{"formula": "bare Si(111), with adatoms and rest atoms (2×2)", "case": "surface Si atom (bonded to 4 Si; 1.3 Å below the surface's top heavy atom; one of 9 alike)", "xc": "PBEsol ΔSCF on r2SCAN+rVV10 geometries", "remark": "the real surface's full reconstruction is left out", "core-level Si 2p3/2 binding energy (from the vacuum level, calibrated to one measured line) [eV]": 104.29, "core-level Si 2p3/2 binding-energy shift (relative to the substrate's own line) [eV]": 0.07}
{"formula": "dehydrated a-SiO2 (strained, exposed Si sites, 1.4 free OH nm⁻²)", "case": "surface Si atom (bonded to 3 O, and to O of the adsorbate; 1.2 Å below the adsorbate-free surface's top heavy atom) beside reacted Hf(OMe)4 (split into C3H9HfO3 (on O and Si) and CH3O (on Si)), 0.69 nm⁻² coverage", "xc": "HSE06 ΔSCF on r2SCAN+rVV10 geometries", "remark": "its lab check passed, but had no case like this; one small patch, and a learned potential made the glass; the surface is metastable, as it has a lower form; other products may be lower", "core-level Si 2p3/2 binding energy (from the vacuum level of the adsorbate-free surface, calibrated to one measured line) [eV]": 107.89, "core-level Si 2p3/2 binding-energy shift (relative to the substrate's own line) [eV]": -0.96}